First-principles data

crystal & case & theory & remark & indium-115 isotropic HFC constant [MHz] & anisotropic ¹¹⁵In hyperfine interaction constant b (A∥ = a + 2b) [MHz] \\
\hline
c-In2O3 & nearest-neighbor Mo_{In}–F_{i} pair, charge 0, spin 1, on the In site with 6 O at a mean 2.19 Å, about C1 symmetry, nucleus: In with 6 O at 2.13 to 2.22 Å, 3.35 Å from the atom with the most spin & hybrid DFT (HSE06) & rough, as it's sensitive to the k-mesh; the isotropic part lacks core polarization & 81.1 & 1.18 \\
ZB InP & In_{P}, charge 0, spin 1, about C3v symmetry, nucleus: In with 4 In at 2.65 to 2.79 Å, part of the defect and with the most spin & hybrid DFT (HSE06) & the isotropic part lacks core polarization & -177 & -72.6 \\
baddeleyite-type HfO2 & nearest-neighbor In_{Hf}–Cu_{i} pair, charge -1, spin 1/2, about C1 symmetry, nucleus: In with 7 O at 2.16 to 2.34 Å and 1 Cu at 2.58 Å, part of the defect, 2.58 Å from the atom with the most spin & DD-PBE0 on HSE06 geometries & this charge is never the stable one; the isotropic part lacks core polarization & 20.2 & -0.52 \\